First-principles data

compound  system  theory  remark  result
a free-standing (100) film of 4 cation layers cut from polar orthorhombic (Pca21) HfO2  polar axis c, with 2 H2O taken up on each face per 25 Å² cell  r2SCAN on r2SCAN+rVV10 geometries  not checked against measurements  ΔE vs. bulk m-phase (P21/c) and free H2O at 0 K 27.0 meV per cation; total energy of the corresponding bulk phase relative to the bulk m-phase (P21/c) 61.7 meV per cation
isolated slab with 5 metal-atom layers built from bulk P42/nmc ZrO2 in the (101) orientation  Miller indices referred to a 3.6 × 3.6 × 5.2 Å cell, 3 H2O adsorbed per 45 Å² surface cell on each side  PBEsol on r2SCAN+rVV10 geometries  not checked against measurements  ΔE vs. bulk m-phase (P21/c) and free H2O at 0 K 65.7 meV per cation; total energy of the corresponding bulk phase relative to the bulk m-phase (P21/c) 78.7 meV per cation
isolated slab with 8 metal-atom layers built from bulk P42/nmc Hf0.5Zr0.5O2 in the (100) orientation  1 H2O adsorbed on each side of the slab per 37 Å² cell, Hf and Zr on alternating planes, indexed to a 3.6 × 3.6 × 5.2 Å bulk cell  r2SCAN on r2SCAN+rVV10 geometries  not checked against measurements; it may have no barrier to the lower form; only metastable  ΔE vs. bulk m-phase (P21/c) and free H2O at 0 K 315.3 meV per cation